{"formula": "CaAu2In2", "sg": "Pnma", "xc": "r2SCAN", "ωp [eV]": 3.87, "root-mean-square Fermi velocity [×10⁵ m/s]": 6.13, "electrical resistivity times electron MFP [×10⁻¹⁶ Ω m²]": 21.5, "min. plasma freq. [eV]": 3.36, "plasma frequency along the direction where it is highest [eV]": 4.71, "product of bulk resistivity and mean free path (ρ0λ) along the optimal axis [×10⁻¹⁶ Ω m²]": 14.8}
{"formula": "rhombohedral CoIr₂Pd", "sg": "R-3m", "xc": "r2SCAN", "ωp [eV]": 6.01, "root-mean-square Fermi velocity [×10⁵ m/s]": 3.88, "electrical resistivity times electron MFP [×10⁻¹⁶ Ω m²]": 6.54, "min. plasma freq. [eV]": 3.63, "plasma frequency along the direction where it is highest [eV]": 6.90, "product of bulk resistivity and mean free path (ρ0λ) along the optimal axis [×10⁻¹⁶ Ω m²]": 5.39}